Computed values

crystal  system  functional  remark  mean reaction energy (from zero up to this coverage) [eV]  mean reaction energy (from 8.0 per nm² up to this coverage) [eV]
initially bare Rh(111), after adsorbing 12.1 F per nm²  reaction 1/2 F2(g) → F(surface), 0.75 nm² cell  RPBE//r²SCAN+rVV10  r2SCAN+rVV10 missed its lab check; a rebuilt layer, which a real surface needn't reach; r2SCAN+rVV10's magnetism here may be an artefact  -1.95  -1.64